Mo2W2SSe7 in Cm, #8, vanadium on the molybdenum site (site 2 of 2), 25% V by LDA+U (remark: doubtful: the moment doesn't fit the electron count, so bands are partly filled on this k-mesh) => total magnetization of the cell 0.811 μ_B, maximum spin magnetic moment on a single atom 0.853 μ_B
K2TaNbO6 in Fm-3m, neutral Ta vacancy, 40-atom cell by RPBE (remark: doubtful: the moment doesn't fit the electron count, so bands are partly filled on this k-mesh) => total magnetization of the cell 4.546 μ_B, maximum spin magnetic moment on a single atom 0.484 μ_B
ordered Cd0.75Zn0.25S in P3m1, #156, V_Cd^{×} center (site 1 of 3), 32-atom cell by PBEsol (remark: doubtful: the moment doesn't fit the electron count, so bands are partly filled on this k-mesh) => total magnetization of the cell 0.807 μ_B, maximum spin magnetic moment on a single atom 0.106 μ_B
manganese(II) chromite in I4_1md, #109, V_Cr^{×} center, 28-atom cell by LDA (remark: doubtful: the moment doesn't fit the electron count, so bands are partly filled on this k-mesh) => total magnetization of the cell 1.479 μ_B, maximum spin magnetic moment on a single atom 4.175 μ_B
H2MnO2 in C2/m, #12, Bi_Mn center, 1 in 6 by r2SCAN+rVV10 => total magnetization of the cell 4 μ_B, maximum spin magnetic moment on a single atom 4.566 μ_B
ordered AlP0.6As0.4 in Cm, #8, V_P^{×} center (site 3 of 3), 30-atom cell by PBEsol (remark: doubtful) => total magnetization of the cell 0.334 μ_B, maximum spin magnetic moment on a single atom 0.024 μ_B
LuLa5O9 in Cm, #8, N_O center (site 2 of 9), 11.1% N by LDA => total magnetization of the cell 1 μ_B, maximum spin magnetic moment on a single atom 0.259 μ_B
copper tungsten sulfide, As_S center in a sheet, 25% As by PBEsol (remark: doubtful) => total magnetization of the cell 0.280 μ_B, maximum spin magnetic moment on a single atom 0.055 μ_B
ordered Ge2.5Si0.5N4 in Pm, #6, C_N center (site 2 of 8), 1 in 16 by PBEsol => total magnetization of the cell 1 μ_B, maximum spin magnetic moment on a single atom 0.404 μ_B
Zn5STe4 in R3m, Ga substituting for Zn (site 2 of 5), 1 in 20 by BLYP+D3 (remark: doubtful: the moment doesn't fit the electron count, so bands are partly filled on this k-mesh) => total magnetization of the cell 0.555 μ_B, maximum spin magnetic moment on a single atom 0.166 μ_B
ordered Ge0.5Si0.5O2 in I-4, #82, Ga_Si center, 1 in 5 by LDA => total magnetization of the cell 1 μ_B, maximum spin magnetic moment on a single atom 0.124 μ_B
GaAl2N3 in Cmc21, C substituting for N (next to 2 Al and 2 Ga), 1 in 18 by LDA => total magnetization of the cell 1 μ_B, maximum spin magnetic moment on a single atom 0.485 μ_B
ordered Mg0.25Zn0.75O in Pm, #6, V_Mg^{×} center, 32-atom cell by PBEsol+D3(BJ) => total magnetization of the cell 2 μ_B, maximum spin magnetic moment on a single atom 0.296 μ_B
Li2PNO6 in R32, #155, Mn_Li center, 1 in 8 by r2SCAN => total magnetization of the cell 4.004 μ_B, maximum spin magnetic moment on a single atom 4.202 μ_B
W4S3Se3Te2 in P3m1, #156, Sb_Te center (site 1 of 2), 1 in 6 by r2SCAN+D3(BJ) (remark: doubtful: the moment doesn't fit the electron count, so bands are partly filled on this k-mesh) => total magnetization of the cell 0.500 μ_B, maximum spin magnetic moment on a single atom 0.081 μ_B
ScY2AlN4 in P-42m, neutral Sc vacancy, 32-atom cell by LDA (remark: doubtful: the moment doesn't fit the electron count, so bands are partly filled on this k-mesh) => total magnetization of the cell 2.399 μ_B, maximum spin magnetic moment on a single atom 0.257 μ_B
AlGa3In2N6 in P3m1, #156, Ge_N center (site 5 of 6), 4.17% Ge by PBE+D3(BJ) (remark: doubtful) => total magnetization of the cell 0.125 μ_B, maximum spin magnetic moment on a single atom 0.033 μ_B
Th2N2BrCl in P2_1/m, #11, Se_Br center, 1 in 4 by PBEsol (remark: doubtful: the moment doesn't fit the electron count, so bands are partly filled on this k-mesh) => total magnetization of the cell 0.635 μ_B, maximum spin magnetic moment on a single atom 0.142 μ_B
tetragonal strontium nickel molybdate, N_O center (4-fold site), 8.33% N by PBEsol => total magnetization of the cell 3 μ_B, maximum spin magnetic moment on a single atom 1.425 μ_B
wurtzite germanium carbide, H_i^{×} center, 48-atom cell by PBE => total magnetization of the cell 1 μ_B, maximum spin magnetic moment on a single atom 0.065 μ_B
TiSiC2 in P3m1, #156, N_C center (site 3 of 6), 16.7% N by RPBE (remark: doubtful) => total magnetization of the cell 0.222 μ_B, maximum spin magnetic moment on a single atom 0.100 μ_B
Al4P3As in Amm2, neutral P vacancy (site 2 of 2), under -1.2% of biaxial strain in the (001) plane, 32-atom cell by PBE+D3 => total magnetization of the cell 0.999 μ_B, maximum spin magnetic moment on a single atom 0.319 μ_B
Na3OCl in Pm-3m, #221, S_Cl center, 1 in 8 by PBEsol => total magnetization of the cell 0.999 μ_B, maximum spin magnetic moment on a single atom 0.129 μ_B
ordered Mg0.4Zn0.6Te in Cm, #8, Ag_Zn center (site 3 of 3), 1 in 9 by PBEsol (remark: doubtful) => total magnetization of the cell 0.293 μ_B, maximum spin magnetic moment on a single atom 0.026 μ_B